DFT results

Compound; Symmetry; System; Theory; Average nearest-neighbour interatomic distance [Å]; Slab thickness between the outermost nuclei [Å]; Shortest nearest-neighbor distance [Å]
SrPd2GaSi; P4/nmm; (100) surface, 6.4 Å film; r2SCAN meta-GGA; 2.592; 4.470; 2.357
In₂Al₃N₅; C2; (100) facet, film thickness 3.6 Å; HSE06 hybrid DFT; 1.913; 2.832; 1.686
tetragonal chromium monoboride; I4₁/amd; (100) facet, film thickness 4.3 Å; DFT (PBEsol); 1.922; 2.893; 1.716
Pd5Cu4; I4/mmm; (110) surface, 22.7 Å film; r2SCAN meta-GGA; 2.625; 21.00; 2.571